Calculated properties

C_O+H near the a-SiO$_{2}$/a-InGaZnO$_{4}$ interface (model 2), 1.9 Å into the amorphous InGaZnO4 from interface 1 by HSE06 hybrid DFT (remark: one site in one model; includes a wider rearrangement of the stack; an unsure charge correction; the passivant doesn't stay bonded at the defect; binding against interstitial H probably comes from the glass's unlike sites, not an attraction; its depth differs with its charge; not checked against measurements) → E$_{bind}$ (> 0 if bound) relative to interstitial H 5.0 Å into amorphous InGaZnO$_{4}$, E$_{F}$ at mid-gap (a-InGaZnO$_{4}$) 0.34 eV